Task: estimate the DFT-r2SCAN result for the (100) surface of Mg6PdO8 (Fm-3m).
Answer: surface energy γ 1.2 J/m2

Q: What does r2SCAN with independent particles and HSE06's gap, at 589 nm give for Ga5As5H5I2BrCl2 (Pmn21)?
A: The refractive-index anisotropy Δn at 589 nm (when below the direct energy gap) is 0.310 and the real part of the refractive index at 589 nm (provided the direct gap exceeds the photon energy) is 2.46.

Q: What does r2SCAN+rVV10 give for CsGe (C2/c, No. 15)?
A: The ΔH$_{f}$ is -0.3 eV atom⁻¹.

Task: estimate the DFT-r2SCAN result for YTc2 (Pbcm).
Answer: bulk modulus 164 GPa

Task: estimate the HSE06+D3 result for Si2Te3 (C2).
Answer: calculated energy gap 1.5 eV
In experiments on Si2Te3 (hexagonal, P-31c), the band gap is 1.89 eV.

Q: What does DFT-HSE06 give for SbBO$_{4}$ (I4$_{1}$/amd, No. 141)?
A: The calculated energy gap is 3.5 eV.

Task: estimate the DFT-r2SCAN result for Ga4SbSi3P3N12 (P-43n).
Answer: ΔH$_{f}$ -0.8 eV atom⁻¹

Q: What does DFT-r2SCAN give for the (111) face of HfZrCu (P4/nmm, No. 129)?
A: The E$_{vac}$ − E$_{F}$ is 3.5 eV.

Q: What does r2SCANh give for BaCdSnP$_{2}$ (R$\bar{3}$m, No. 166)?
A: The cell volume per atom is 27 Å3/atom.

Task: estimate the the Boltzmann equation for a metal (on r2SCAN's electron-phonon coupling, with PBEsol's spin-orbit correction) result for OsWRe2O12 (R-3m) (spin-orbit: if heavy).
Answer: ρ$_{ph}$(300 K) 16.29 μΩ cm, phonon-limited resistivity at room temperature along the most conductive direction (r2SCAN, with any spin-orbit correction) 11.53 μΩ cm, maximum-to-minimum directional resistivity ratio from r2SCAN with any spin-orbit coupling correction 8.19, electron mean free path λ at room temperature (r2SCAN, with any SOC correction) 17.4 nm, τ$_{Drude}$ (300 K, r2SCAN, SOC-corrected where applicable) 28.0 fs and r2SCAN resistivity of a square wire of width 8 nm at room temperature, including any spin-orbit correction 28.4 μΩ cm

Q: What does DFT-r2SCAN give for the (001) face of Ta$_{3}$Mo$_{4}$Re$_{2}$Fe (P4/mmm, No. 123)?
A: The surface energy γ is 3.1 J/m2.

Q: What does DFT-HSE06 give for M'-fergusonite erbium tantalate (remark: 4f levels left out)?
A: The calculated smallest direct gap is 6.14 eV.

Q: What does HSE06, with r2SCAN's spin-orbit correction give for In$_{3}$AlP$_{4}$ (I$\bar{4}$2m, No. 121) (wavelength: 470, thickness: 500, diameter: 20, bias: 1.2, gap: HSE06, bands: semilocal)?
A: The calculated absorber energy bandgap (E$_{g}$) in the photodiode is 1.96 eV.

Task: estimate the rev-vdW-DF2 result for Rh$_{3}$InBi$_{2}$ (P$\bar{6}$m2, No. 187).
Answer: ΔH$_{f}$ -0.1 eV atom⁻¹

Q: What does DFT-r2SCAN give for Sc2CdZn (Fm-3m)?
A: The bulk modulus is 78 GPa.

Q: What does Boltzmann equation in r2SCAN+rVV10, with S's mass set to 79 give for SnSeS (P$\bar{3}$m1, No. 164) (temperature: 300, mass of: S, mass: 79.0)?
A: The relative coherence contribution to the lattice thermal conductivity at room temperature (BTE, r2SCAN, one element's mass changed) is 1.61 %, the Γ$_{4ph}$/Γ$_{total}$ of heat-carrying phonons at room temperature (r2SCAN, BTE, mass of one element changed) is 4.4 %, the phonon MFP at 50% κ$_{L}$ accumulation at room temperature from the r2SCAN BTE with the atomic mass of one element modified is 33.8 nm, the κ$_{L}$ along a at room temperature (BTE, r2SCAN, one element's mass modified) is 10.39 W m-1 K-1, the b-axis lattice thermal conductivity at room temperature (BTE, r2SCAN) with the atomic mass of one element changed is 10.39 W m-1 K-1 and the r²SCAN Boltzmann transport lattice thermal conductivity κ$_{lat}$ along c at room temperature with an artificial mass for one element is 1.03 W m-1 K-1.

Task: estimate the DFT-r2SCAN result for Ni$_{2}$Si$_{3}$ (P6$_{3}$/mmc, No. 194).
Answer: mass density 5.22 g/cm³, E$_{hull}$ (compound itself excluded from the hull) 15 meV per atom, E$_{coh}$ 5.05 eV atom⁻¹ and density of states at the Fermi energy 0.27 per eV per atom

Task: estimate the DFT-r2SCAN result for Pb$_{3}$HgTi$_{4}$O$_{12}$ (I4mm, No. 107).
Answer: magnetization M 0.0 μB/atom

Q: What does DFT-r2SCAN give for CeZr$_{7}$O$_{16}$ (P$\bar{4}$m2, No. 115)?
A: The calculated energy gap is 2.4 eV.

Task: estimate the r2SCAN's bands fitted to HSE06's (with spin-orbit coupling) result for zirconium diiodide (P6$_{3}$/mmc, No. 194) (temperature: 600, bands: hse06, carriers: electrons, doping: 19).
Answer: input bandgap (HSE06+SOC) 0.78 eV

Q: What does DFT-r2SCAN give for ScRu$_{2}$Ge$_{2}$ (Pbcm, No. 57)?
A: The max. atomic moment is 0.78 μ_B, the spontaneous magnetization is 0.00 T, the absolute value of the spin polarization at E$_{F}$ is 0.00 % and the ferromagnetic stabilization energy relative to the lowest competing magnetic order is -5 meV per magnetic atom.

Q: What does HSE06+D3 give for Cu2MnTe2 (R-3m)?
A: The calculated energy gap is 1.3 eV.

Q: What does DFT-HSE06 give for orthorhombic Na2AgAlAs2 (Ibam)?
A: The ΔH$_{f}$ is -0.5 eV atom⁻¹.

Q: What does DFT-HSE06 give for Bi$_{2}$MgO$_{2}$F$_{4}$ (P2$_{1}$/c, No. 14)?
A: The calculated smallest direct gap is 4.44 eV, the mass density is 7.66 g/cm³ and the E$_{hull}$ (compound itself excluded from the hull) is -1 meV per atom.

Task: estimate the Boltzmann equation in r2SCAN+rVV10, with Ta's mass set to 92.9 result for TaNbSiTe$_{4}$ (P2$_{1}$/c, No. 14) (temperature: 300, mass of: Ta, mass: 92.9).
Answer: orientation-averaged phonon thermal conductivity at room temperature from the Boltzmann transport equation using r²SCAN and a modified mass for one element 12.59 W m-1 K-1, largest eigenvalue of κ$_{lat}$ (r2SCAN, phonon BTE, T = 300 K, one element's mass altered) 18.47 W m-1 K-1, lattice thermal conductivity along the least conductive direction at room temperature (BTE, r2SCAN, one element's atomic mass modified) 1.52 W m-1 K-1, lattice thermal conductivity anisotropy κ$_{max}$/κ$_{min}$ at room temperature with one element's mass changed (BTE, r2SCAN) 12.12, isotopically pure average lattice thermal conductivity at room temperature (r2SCAN, BTE, one element's mass changed) 12.89 W m-1 K-1 and average phonon linewidth-to-frequency ratio at room temperature from the r2SCAN Boltzmann transport equation with the mass of one element modified 0.80 %

Q: What does r2SCAN+rVV10 give for Al4SnGeTe2 (I-42m)?
A: The bulk modulus is 53 GPa.

Q: What does Boltzmann equation in PET-MAD, on a structure that the potential relaxed and DFT didn't give for Mg$_{3}$ZnO$_{4}$ (Pm$\bar{3}$m, No. 221) (temperature: 300)?
A: The directionally averaged lattice contribution to the thermal conductivity at room temperature (MLFF + BTE) is 19.13 W m-1 K-1, the maximum directional lattice thermal conductivity κ$_{lat}$ at room temperature (BTE with MLIP force constants) is 19.13 W m-1 K-1, the MLIP-BTE phonon thermal conductivity at room temperature, minimised over all directions is 19.13 W m-1 K-1, the max-to-min anisotropy ratio of the phonon thermal conductivity at room temperature from BTE calculations with a machine-learned force field is 1.00, the mean phonon thermal conductivity κ$_{ph}$ at room temperature for isotopically pure material (Boltzmann transport, machine-learned force field) is 19.87 W m-1 K-1 and the avg. phonon linewidth/frequency (300 K, BTE, ML potential) is 1.70 %.

Task: estimate the DFT-HSE06 result for CsPaO$_{3}$ (R$\bar{3}$, No. 148).
Answer: cell volume per atom 22 Å3/atom

Task: estimate the DFT-r2SCAN result for Pd3Cu12Si4 (I-43d).
Answer: ΔH$_{f}$ -0.2 eV atom⁻¹

Q: What does DFT-r2SCAN give for HfTaNb$_{2}$C$_{3}$N (P4/mmm, No. 123)?
A: The ΔH$_{f}$ is -1.0 eV atom⁻¹.

Q: What does Boltzmann equation in PET-MAD, on a structure that the potential relaxed and DFT didn't give for MgZnO$_{2}$ (P4/mmm, No. 123) (temperature: 300, grain: 20)?
A: The directionally averaged lattice contribution to the thermal conductivity at room temperature (MLFF + BTE) is 16.60 W m-1 K-1, the maximum directional lattice thermal conductivity κ$_{lat}$ at room temperature (BTE with MLIP force constants) is 18.04 W m-1 K-1, the MLIP-BTE phonon thermal conductivity at room temperature, minimised over all directions is 13.71 W m-1 K-1, the max-to-min anisotropy ratio of the phonon thermal conductivity at room temperature from BTE calculations with a machine-learned force field is 1.32, the mean phonon thermal conductivity κ$_{ph}$ at room temperature for isotopically pure material (Boltzmann transport, machine-learned force field) is 17.02 W m-1 K-1 and the avg. phonon linewidth/frequency (300 K, BTE, ML potential) is 2.57 %.

Q: What does DFT-r2SCAN give for Zn$_{2}$SnS$_{4}$ (I$\bar{4}$2m, No. 121)?
A: The shear modulus is 25 GPa and the modulus of elasticity is 62 GPa.